Calculated properties

r2SCAN meta-GGA predicts that interstitial O in amorphous In-Zn oxide (In:Zn = 1:1) (at a site where it rests at charge 0 as a peroxide ion, with O bonded to Zn at 2.08 Å, In at 2.18 Å, and O bonded to Zn at 1.96 Å, In at 2.19 Å, Zn at 2.36 Å, Fermi level at the conduction band minimum, against ½O2) (remark: a learned potential made the glass; not checked against measurements, and a related check on crystals missed; a single hole may be bound too weakly; one site in one model) has a formation energy (charge -1) of 0.25 eV.

transition-state theory on rev-vdW-DF2//r2SCAN+rVV10 gives tricarbonyl(2,3-dimethylbutadiene)ruthenium adsorbed on a full inhibitor layer of trimethoxy(propyl)silane (bound by Si(nPr)(OMe)3 + H* → SiC5H13O2* + CH4O; 2.8 per nm²), less one molecule per cell, on amorphous SiO₂ with 4.1 OH/nm² (cell footprint 1.45 nm², gas pressure set to 10 Pa) (remark: not checked against measurements; one patch of a glass that a learned potential made; the slab has a lower form; with estimated vibrations) a log10 of the equilibrium fractional coverage by the intact molecule, ignoring reactions (250 °C) of -7.1.

r2SCAN-D4/SMD//B3LYP-D4 gives the aqueous cleavage of the Si-O bond of Si(OH)-O at a bridgehead of the cage Si(OSiH2O)3SiH (a cluster model of SiO2) by acid hydrolysis with H3O⁺ (3 further explicit waters, etchant at 1 mol/L, associative path) (remark: this method missed its lab check; probably too high, as the hydronium must stay beside the bond) a Gibbs energy of the product complex relative to the separated reactants (25 °C) of 41.0 kJ/mol.

HSE06 hybrid DFT predicts that Cu_Ga in 3C-GaP (lowest formation energy configuration for each q) (remark: not checked against measurements) has a relaxation volume (charge -2, Fermi level at the valence band top) of -4.6 Å³, a relaxation volume (charge -2, Fermi level at the conduction band bottom) of 1.8 Å³, a slope of the formation energy with tensile biaxial strain in the (001) plane (charge -2, Fermi level at the valence band top) of 29 meV/% and a slope of the formation energy with tensile strain under uniaxial stress along [110] (charge -2, Fermi level at the valence band top) of 14 meV/%.

r2SCAN on HSE06 geometries gives Nᵢ in 2H-AlN (charge -2, spin 1/2, about Cs symmetry, nucleus: Al with 5 N at 1.90 to 1.99 Å, 1.9 Å from the atom with the most spin, mean of 2 alike) (remark: this charge is never the stable one) a quadrupole coupling eQVzz/h of ²⁷Al of 6.92 MHz and a net spin on the atom (in its Voronoi cell) of -0.002 electrons.

RPBE//rev-vdW-DF2 gives adsorbed O atom on O-precovered Ru(0001), precoverage 7.5 × 10¹⁴ cm⁻² (1.59 nm² of surface per periodic cell) (remark: the same calculation in rev-vdW-DF2 missed its lab check on clean surfaces) a formation energy (against H2O(g) and H2(g)) of 0.49 eV.

DFT (PBEsol) predicts that interstitial O at the Σ5 (310)[001] STGB in L1_2-ordered Al₃Sc (areal solute density 1/1.06 nm⁻²) (remark: not checked against measurements) has a segregation energy from an interstitial site in bulk Al3Sc (negative if bound) (most stable site) of -0.84 eV.

HSE06 hybrid DFT predicts that the Ge_In-N_O associate in bixbyite In₂O₃ (charge +1, spin 1/2, on the In site with 6 O at a mean 2.18 Å, about C1 symmetry, nucleus: In with 5 O at 2.14 to 2.22 Å and 1 N at 2.21 Å, 2.21 Å from the atom with the most spin) (remark: this charge is never the stable one; the isotropic part lacks core polarization) has an isotropic ¹¹⁵In hyperfine coupling a of -158 MHz and an axial ¹¹⁵In hyperfine coupling b (A∥ = a + 2b) of -1.04 MHz.

ωB97M-V/C-PCM//B3LYP-D4 with no outer waters predicts that the ligand-exchange equilibrium [Ru(H₂O)₆]³⁺ + C₃H₅O₃⁻ ⇄ [Ru(C₃H₅O₃)(H₂O)₄]²⁺ + 2 H₂O in aqueous medium (ligand, in any protonation state: L-lactate) (remark: the same calculation in ωB97M-V/SMD missed its lab check) has a log10 of the binding constant at 25 °C of 22.1.

RPBE on rescaled rev-vdW-DF2 geometries predicts that subsurface interstitial N under the Si-terminated hexagonal MoSi2(10-11) surface (N coverage of 1.4 atoms/nm², most favorable site 2.15 to 4.3 Å beneath the surface) (remark: the same calculation in rev-vdW-DF2 missed its lab check on pure metals) has an absorption energy (N taken from gaseous NH3 minus 3/2 H2, negative if exothermic) of 3.29 eV and an energy relative to N on the surface of 2.57 eV.

PBEsol at r2SCAN's lattice gives the Hf_Zr-Oᵢ associate in baddeleyite (ZrO₂) (charge +2, C1 symmetry, local vibrational mode: the only one) (remark: its lab check passed, but had no case like this; may lie within the host's longitudinal optical band) a harmonic wavenumber of 821 cm-1.

DD-RSH-CAM gives Be_W in tungstenite (WS₂) (P6₃/mmc, #194) (remark: a lower state may be missing) a transition level above valence band (0/-1) of 0.35 eV, a transition level below conduction band (0/-1) of 1.27 eV, a transition level above valence band (-1/-2) of 1.06 eV and a transition level below conduction band (-1/-2) of 0.56 eV.

CCSD(T)//ωB97X-D3(BJ) predicts that the gas-phase dissociative ionization e⁻ + Hf(OiPr) → Hf + OiPr⁺ (rearranged) + 2 e⁻ (remark: not checked against measurements; an atom's spin-orbit lowering may be too small) has a thermochemical threshold energy at 0 K of 11.10 eV.

PBE0-D3(BJ)//ωB97X-D3(BJ) gives the gas-phase dissociative electron attachment e⁻ + NbMe → Nb + CH3⁻ (remark: not checked against measurements) a thermochemical threshold energy at 0 K of 2.55 eV.

LC-ωPBE-D3(BJ)/SMD//B3LYP-D4 predicts that the aqueous cleavage of the Hf-O bond of Hf(OH)3-OZr(OH)3 (a cluster model of doped or mixed HfO2) by acid hydrolysis with H3O⁺ (3 further explicit waters, etchant at 1 mol/L, hydrolysis) (remark: this method missed its lab check; includes the metal's uptake of water; the metal may hold too few waters; forms with a further bridge, which can be much lower, were left out) has a Gibbs energy of the reactant complex relative to the separated reactants (25 °C) of -94.1 kJ/mol, a Gibbs energy of the transition state relative to the separated reactants (Hf-O breaks, 25 °C) of -33.9 kJ/mol and a Gibbs energy of the product complex relative to the separated reactants (25 °C) of -79.1 kJ/mol.

r2SCAN meta-GGA gives lanthanum- and germanium-doped Pca2_1 Hf₀.₅Zr₀.₅O₂ with the two dopants on 6.25% and 3.12% of the cation sites respectively and 1.56% of the O sites vacant for charge compensation (zero stress, one Zr₁₅Hf₁₄La₂GeO₆₃ SQS supercell, coherent switching, oxygen moving across the cation planes, Pbcm pathway) (remark: not checked against measurements) a switching barrier of 149.1 meV per formula unit, an energy of the reversed state relative to the start, with the dopants left in place of 34.6 meV per formula unit and a spontaneous polarization (half the charge switched along c) of 70.6 μC/cm².

r2SCAN+rVV10 predicts that the removal of one surface atom as TiBr4(g) on initially bare anatase TiO2(101), after replacing 5.2 O per nm² by 2 Br each (1.16 nm² cell) (remark: not checked against measurements; a rebuilt layer, which a real surface needn't reach; an upper bound) has a removal energy (at the easiest site found, with any ligands taken from the surface) of 4.12 eV.

HSE06 hybrid DFT gives a Ga dangling bond (backed by three N) with added F near the interface of SiO2 on the polar faces of Al0.25Ga0.75N (within Al₀.₂₅Ga₀.₇₅N at 0.5 Å from interface 1, formed by SiO₂ and the metal-polar (0001) surface of Al₀.₂₅Ga₀.₇₅N) (remark: one site in one model; the passivant doesn't stay bonded at the defect; the defect moves or rebonds away from this site; this method missed its lab check) an isotropic Ga-69 hyperfine coupling of the atom with the most spin (charge state -1) of 4000.4 MHz.

DD-PBE0 on r2SCAN+rVV10 geometries gives CaTiO₃ perovskite (2 N_O + 1 O vacancy per 8 f.u.) (minimum-energy configuration among those examined, symmetry P1, at zero applied stress) (remark: not checked against measurements) a theoretical band gap of 3.1 eV.

rev-vdW-DF2 gives F atom transfer from adsorbed TaF₂ to the Al-terminated Al₃Ta(110) surface, leaving TaF* (remark: this method missed its lab check; DFT didn't follow the whole path) an activation barrier from the adsorbed reactant of 0.65 eV.

HSE06 on r2SCAN+rVV10 geometries gives GaN with 33.3% cation-site Y doping in the layered-hexagonal (h-BN-type) phase, layers held planar (Ga₃₂Y₁₆N₄₈ SQS supercell, one configuration, coherent with wurtzite (0001) at 0% biaxial strain) (remark: this method missed its lab check) a theoretical band gap (counting any defect levels) of 2.7 eV.

HSE06 hybrid DFT gives Y substituting for Al at the (10-14) twin boundary in corundum Al2O3 (charge 0, one solute atom per 0.67 nm²) (remark: not checked against measurements) a segregation energy from a substitutional site in bulk Al2O3 (negative if bound) (most stable site) of -2.12 eV.

r2SCAN+rVV10 gives SiMe3F adsorbed on bare Si(100), with buckled dimers (p(2×2)) (intact molecule, surface coverage 0.85 nm^-2) (remark: at best metastable, as a reacted form is lower in r2SCAN+rVV10) a net Bader charge on the adsorbate of -0.07 e and a vacuum level shift on adsorption of -1.12 eV.

r2SCAN meta-GGA predicts that N on Ge's site in diamond-cubic Ge (Fd-3m) (in its lowest form at each charge) has a lowest principal value of the elastic dipole (positive if it expands the crystal) (charge -1, Fermi level at the valence band top) of -14.5 eV, a middle principal value of the elastic dipole (positive if it expands the crystal) (charge -1, Fermi level at the valence band top) of -14.5 eV and a highest principal value of the elastic dipole (positive if it expands the crystal) (charge -1, Fermi level at the valence band top) of 4.1 eV.